Crystal	Space group	Theory	Remark	Bulk modulus [GPa]	experiment
LaYP2	P4/mmm	PET-OMAD-S (machine-learned potential)	-	73	-
ordered Cd0.2Zn0.8O	C2/m	GGA-PBEsol	-	170	-
PtRh2Al4	Cmmm	GGA-PBEsol	-	176	-
BaSrAsI	R3m	optB88-vdW	-	28	-
ZnAgAuHf	F-43m	HSE	-	133	-
AgAlTi2	P4/mmm	MACE-MPA-0 (machine-learned potential)	-	116	-
AlPdSr2	R3m	PET-OMat-S (machine-learned potential)	-	37	-
In2Ba3As4	C2/c	GGA-PBEsol	-	40	-
In3Co2Zr3	P-62m	MACE-MPA-0 (machine-learned potential)	-	110	-
InPt6Ge	I-42m	MACE-MPA-0 (machine-learned potential)	-	194	-
Ta2CuAl3	R-3m	MACE-MPA-0 (machine-learned potential)	-	179	-
Ba2TlSbO6	I4/m	SevenNet-0 (machine-learned potential)	doubtful: the cell is unstable against strain in DFT	112	-
AlCuAg	Ama2	PET-MAD-S 1.6 (machine-learned potential)	-	108	-
Al2GaPAs2	I-4m2	PET-MAD-S 1.6 (machine-learned potential)	-	70	-
Sc3KCs2Te6	C2/m	PET-MAD-S 1.6 (machine-learned potential)	-	32	-
TiCa6O8	Fm-3m	PET-OMat-S (machine-learned potential)	-	104	-
TlCaN	P4/nmm	GGA-PBEsol	-	66	-
Pb2H2O2ClBr	P3m1	SevenNet-0 (machine-learned potential)	-	34	-
Mg3Y2Sc	P4/mmm	MACE-MPA-0 (machine-learned potential)	-	43	-
Cd3ZnSe2Te2	P3m1	GGA-PBEsol	-	48	-
RhCaSi3	I4mm	GGA-PBEsol	-	112	-
ordered CoAlSi0.25Ge0.75	I4mm	SevenNet-l3i5 (machine-learned potential)	-	129	-
IrPtZr2Si2	Pmn2_1	r²SCAN	-	207	-
Pb2Ca6NF	Fm-3m	DFT-LDA	-	54	-
Al2Ga2TiO8	C2/m	SevenNet-0 (machine-learned potential)	-	153	-
ordered Sn0.5Ge0.25Si0.25O2	Cmm2	PET-OMAD-S (machine-learned potential)	-	213	-
gallium vanadate	C2/m	GGA-PBEsol	-	159	-
CdSrOTe	P6_3mc	HSE	-	46	-
CaLiLuIn	F-43m	SevenNet-l3i5 (machine-learned potential)	-	39	-
RbH	Pm-3m	AFQMC	-	19	bulk modulus 18.4 GPa (8-coordinate, high-pressure phase)
GaAgZr2	P4/mmm	GGA-PBEsol	-	118	-
Ga3BN3As	P3m1	HSE	-	175	-